Calculated properties

Ca3LaGa2 (space group Pmc21) was studied in DFT-r2SCAN, where its bulk modulus equals 33 GPa.